First-principles data

| Formula | Symmetry | System | Functional | Result |
|---|---|---|---|---|
| TiV4Si3 | I4/mcm | (101) surface, 4.2 Å film | r²SCAN | work function Φ 4.3 eV |
| (010) Mo2WNb surface | Cmm2, No. 35 | 9.1 Å thick film | WC | mean density of states in a window of roughly ±0.2 eV centred on EF 0.807 states/eV per atom |
| (001) TmNaO2 surface | I41/amd, No. 141 | 5.1 Å thick film | GGA-PBE | largest atomic spin magnetic moment 1.762 μB |
| 2H-TaS2 | P63/mmc | sheet, 1 layer | vdW-DF-cx | mean density of states in a window of roughly ±0.2 eV centred on EF 0.759 states/eV per atom |